DFT results

Calculations on a free-standing (-111) film of 6 cation layers cut from monoclinic (P21/c) Hf0.5Zr0.5O2 (Hf and Zr in alternate planes, bare, doped with 1 Ca for Hf and 1 O vacancy per 44 Å² cell, dopants in the outermost cation layer) with r²SCAN on r²SCAN+rVV10 geometries (remark: not checked against measurements) yield a doping energy per Ca atom, rock-salt CaO source and m-HfO2 sink of -0.612 eV per Ca and a doping-induced change in the vacuum level difference (dopant-side surface minus opposite surface) of -0.84 eV. With r²SCAN+rVV10, we obtain for an m-HfO2 (001) slab in vacuum (P21/c, 6 cation layers) (2×1 cell, bare, doped with 1 Ca for Hf and 1 O vacancy per 53 Å² cell, dopants in the middle layers) (remark: not checked against measurements) a doping energy per Ca atom, rock-salt CaO source and m-HfO2 sink of 1.791 eV per Ca and a magnitude of the change in the vacuum-level step ΔE_vac due to doping of 0.28 eV. Calculations on a free-standing (110) film of 6 cation layers cut from rutile (P42/mnm) TiO2 (2×1 cell, bare, doped with 1 Ca for Ti and 1 O vacancy per 38 Å² cell, dopants in the middle layers) with LDA on r²SCAN+rVV10 geometries (remark: not checked against measurements) yield a solution energy (taking up rock-salt CaO and giving off rutile TiO2) of 1.363 eV per Ca and a magnitude of the change in the vacuum-level step ΔE_vac due to doping of 0.36 eV.